First-principles data

At the r²SCAN level, a Ga atom (bonded to 4 O; 3.07 Å from the defect) at an O vacancy holding one H (charge +1; as H on metal; the missing O was bonded to 1 In, 1 Ga and 1 Zn; nearest metals Zn at 2.0 Å, Ga at 2.0 Å, In at 2.5 Å, Ga at 2.7 Å and Ga at 3.1 Å) in amorphous InGaZnO4 (remark: not checked against measurements; a learned potential made the glass; without the cell's charged background, about 0.2 eV higher per unit of positive charge; with the core hole its sign may differ) shows a Ga 1s XPS binding energy shift (initial-state approximation) referenced to the mean of all Ga sites in the defect-free film of 0.17 eV and a Ga 1s binding energy shift in the initial-state approximation, relative to the same atom without the defect of 0.09 eV.